1. Cu₈Se₃O [F4̄3m, No. 216]: r²SCAN (remark: doubtful: the cell and its end members may not have kept one structure) enthalpy of mixing ΔH_mix from the Pn3̄m end members Cu₂O and Cu₂Se 90.11 meV atom⁻¹